Simulation summary

| Formula | System | Method | Remark | Result |
|---|---|---|---|---|
| cubic aluminum phosphide | Mn interstitial defect (Mn_i) | HSE06 hybrid DFT | a lower state may be missing; less sure for a partly filled d or f shell; this method missed its lab check | charge-state transition level (2+/+) referenced to the VBM 1.51 eV; charge-state transition level (2+/+) under the CBM 0.77 eV; charge-state transition level (+/0) referenced to the VBM 2.13 eV; charge-state transition level (+/0) under the CBM 0.16 eV |
| uncovered (111) face of aluminum | surface Al atom (bonded to 8 Al, and to F of the adsorbate; level with the adsorbate-free surface's top heavy atom) beside the adsorbed product of the step WF5* → WF4* + F* (earlier: WF6 dissociates at its bond to F), coverage 0.91 per nm² | r2SCAN on r2SCAN+rVV10 geometries | not fully relaxed in its magnetic state; may be in another magnetic state; the product may have lower forms | ground-state Bader charge of Al 0.45 e; q_Bader(Al) with the core hole (hole charge included) -0.72 e |
| amorphous In-Ga-Zn oxide (In:Ga:Zn = 1:4:1) | O atom (bonded to 2 In and 1 Zn; 3.84 Å from the defect) at an O vacancy holding one H (charge -1; as H on metal; the missing O was bonded to 2 Ga and 1 Zn; nearest metals Zn at 1.6 Å, Ga at 1.7 Å, Ga at 1.9 Å, Ga at 3.2 Å and Ga at 3.2 Å) | r2SCAN meta-GGA | not checked against measurements; a learned potential made the glass; metals trap two of the electrons, and in HSE06 such forms are almost never as stable as charge +1; without the cell's charged background, about 0.2 eV higher per unit of positive charge; with the core hole its sign may differ | initial-state O 1s core-level binding energy shift relative to the O average in the defect-free film -0.36 eV; initial-state ΔBE(O 1s) vs. the same atom without the defect 0.04 eV |
| antipolar orthorhombic (Pbca) Hf0.5Zr0.5O2 with Ba on 3.12% of the cation sites and compensating vacancies on 1.56% of the O sites | clamped to the polar phase's (001) plane at -1% biaxial strain, in its own lowest orientation, one quasi-random Zr16Hf15BaO63 cell | r2SCAN+rVV10 | - | mean atomic charge of Ba from Bader analysis 1.53 e; mean atomic charge of Hf from Bader analysis 2.72 e; mean atomic charge of Zr from Bader analysis 2.68 e; mean atomic charge of O from Bader analysis -1.35 e |